DFT results

With r2SCAN+rVV10, we obtain for Ta2MoSe6 (C2/m, monoclinic) a ⟨V_Bader⟩(Ta) of 13.0 Å3, a ⟨V_Bader⟩(Mo) of 14.6 Å3 and a ⟨V_Bader⟩(Se) of 26.3 Å3. With DFT (r2SCAN), we obtain for K2TiF6 (P-3m1, trigonal) a ⟨V_Bader⟩(K) of 18.4 Å3, a ⟨V_Bader⟩(Ti) of 6.4 Å3 and a ⟨V_Bader⟩(F) of 14.4 Å3. With DFT (r2SCAN), we obtain for VMoGaC (P63mc, hexagonal) a ⟨V_Bader⟩(V) of 9.5 Å3, a ⟨V_Bader⟩(Mo) of 13.7 Å3, a ⟨V_Bader⟩(Ga) of 17.0 Å3 and a ⟨V_Bader⟩(C) of 9.9 Å3. Calculations on K5NaI6 (C2/m, monoclinic) with r2SCAN+rVV10 yield a ⟨V_Bader⟩(K) of 22.6 Å3, a ⟨V_Bader⟩(Na) of 11.1 Å3 and a ⟨V_Bader⟩(I) of 61.7 Å3.